HSE06 run on wurtzite GaN (space group P63mc), Li on Ga's site next to interstitial Li, charge 0, spin 1/2, about Cs symmetry, nucleus: Ga with 4 N at 1.91 to 1.97 Å and 1 Li at 2.62 Å, 1.97 Å from the atom with the most spin, mean of 2 alike (remark: the isotropic part lacks core polarization) finished: principal value of A(⁶⁹Ga) closest to zero = -89.6 MHz, gallium-69 hyperfine parameter along the principal axis of second-strongest coupling = -94.5 MHz, largest-magnitude principal value of the ⁶⁹Ga hyperfine tensor = -95.7 MHz
HSE06 run on monoclinic Ga2O3, F_O-Ca_Ga, charge +1, spin 1/2, on the O site with 3 Ga at a mean 1.91 Å and the Ga site with 6 O at a mean 2.00 Å, about C1 symmetry, nucleus: Ga with 4 O at 1.80 to 1.90 Å, 1.9 Å from the atom with the most spin (remark: the isotropic part lacks core polarization) finished: principal value of A(⁶⁹Ga) closest to zero = -69.6 MHz, gallium-69 hyperfine parameter along the principal axis of second-strongest coupling = -74.5 MHz, largest-magnitude principal value of the ⁶⁹Ga hyperfine tensor = -76.7 MHz